Simulation summary

Task: estimate the rev-vdW-DF2 result for acetic acid adsorbed on bare Rh(111) (coverage 1.01 per nm², intact) (remark: the same calculation in r2SCAN+rVV10 missed its lab check).
Answer: adsorbate binding energy E_b (more negative = stronger binding) -0.83 eV

Task: estimate the r2SCAN with semicore states result for an In atom (bonded to 6 O at 2.10 to 2.26 Å) in a-InGaO (In:Ga = 1:1) (pristine structure from quench run 1) (remark: such values missed their lab check, which had only other elements; a learned potential made the glass).
Answer: C_Q (e²qQ/h) of ¹¹⁵In 243 MHz

Q: What does LAK ΔSCF on r2SCAN geometries give for an In atom (with a share of the trapped electrons; neighbours O at 2.20, 2.22, 2.32 and 2.45 Å; nearest metal In at 3.05 Å; 3.1 Å from the defect) at interstitial H (charge -1; as a hydroxyl; nearest metals In at 2.6 Å, Ga at 2.6 Å, In at 2.8 Å, In at 2.8 Å and In at 3.1 Å) in a-InGaO (In:Ga = 3:1) (remark: not checked against measurements; a learned potential made the glass; it may ionize in a larger cell; metals trap two of the electrons, and in HSE06 such forms are almost never as stable as charge +1; includes a lasting rearrangement of the glass; without the cell's charged background, about 0.2 eV higher per unit of positive charge)?
A: The In 3d core-level shift (CLS) from the mean In binding energy in the pristine film is -0.72 eV.

Task: estimate the CCSD(T)//ωB97X-D3(BJ) result for the gas-phase ion-pair dissociation e⁻ + CCl₃O → COCl₂⁺ + Cl⁻ + e⁻ (parent molecule: trichloromethoxy radical) (remark: not checked against measurements).
Answer: thermodynamic energy threshold E_thr at 0 K 7.25 eV

Q: What does r2SCAN+rVV10 give for the reaction Zn(tfac)2* → Zn vacancy + Zn(tfac)2(g) (tfac = trifluoroacetylacetonate) at a top Zn atom (originally bonded to 4 F and 1 O) on F-terminated wurtzite ZnO(101̄0) with 11.9 F/nm² (surface unit cell of 1.34 nm²) (remark: not checked against measurements; the surface is metastable, as it has a lower form)?
A: The ΔE_des of the etch product is 2.63 eV.

Task: estimate the PBE0-D3(BJ) result for the gas-phase reaction SnCp2 + H2O → SnCp(OH) + CpH (remark: not checked against measurements; the barrier from the reactants' complex may be much higher).
Answer: enthalpy of activation at 298 K (one step, relative to separated reactants) 38.8 kJ/mol and ΔS‡ (298 K, 1 bar), one step, relative to separated reactants -141 J/(mol K)

Q: What does RPBE on rescaled r2SCAN geometries give for an isolated 0.35 nm thick (001) slab of Ni₂Si (Pnma, orthorhombic) (slab of 6 atomic layers cleaved to leave Ni 0.64 Å above the underlying Si plane on each face) (remark: not checked against measurements)?
A: The excess energy with respect to bulk at 0 K is 0.691 eV per atom and the excess energy per unit nominal surface area at 0 K is 1.75 J/m².

Q: What does ωB97M-V//ωB97X-D3(BJ) give for the IrOCl₂⁻ + Cl dissociation channel of isolated IrOCl₃⁻ (remark: not checked against measurements; a ground state's spin is unsure)?
A: The E_diss at 0 K is 2.98 eV.

Q: What does r2SCAN+rVV10 give for polar orthorhombic (Pca21) Hf0.5Zr0.5O2 with Al on 6.25% of the cation sites, Ce on 3.12% of the cation sites and compensating vacancies on 1.56% of the O sites (stress-free, one quasi-random Zr15Hf14Al2CeO63 cell)?
A: The average effective coordination number of Ce is 5.8, the average first-shell bond length of Ce is 2.240 angstrom, the average effective coordination number of O is 3.3 and the average first-shell bond length of O is 2.119 angstrom.

Q: What does r2SCAN+rVV10 give for an O atom (in O3Ru; bonded to Ru, and to Si and Ni of the surface) of reacted RuO4 (split into O3Ru (on Ni and Si) and O (on Si)) on bare NiSi(010), in the setting Pnma, whose b is the shortest axis (coverage 0.89 per nm²) (remark: the thin slab distorts; the surface is metastable, as it has a lower form; other products may be lower)?
A: The O-Ru bond distance is 2.08 angstrom, the oxygen–silicon bond distance to the surface is 1.65 angstrom, the oxygen–nickel bond distance to the surface is 1.98 angstrom and the height relative to the topmost heavy atom of the surface before adsorption is 1.0 angstrom.

Task: estimate the BEEF-vdW on rev-vdW-DF2 geometries result for an ordered monolayer of the alcohol C4H10O (R-OH → RO* + ½ H2, R = butyl) on W(110) (clean surface) (remark: this kind of calculation missed its lab check).
Answer: surface density that minimises the energy per adsorbed molecule (3.54, 4.04 and 4.72 compared) 4.04 molecules/nm²

Q: What does rev-vdW-DF2 give for Al(acac)I2* → AlI₂* + acac* on the Al/Ir-terminated IrAl(110) surface (acac: acetylacetonate) (remark: this method missed its lab check; the barrier may be far too high, as the path may not begin at the reactant's lowest pose; DFT didn't follow the whole path)?
A: The activation barrier relative to the adsorbed reactant is 1.01 eV and the energy of the activated complex relative to the reactant in the gas phase is -1.46 eV.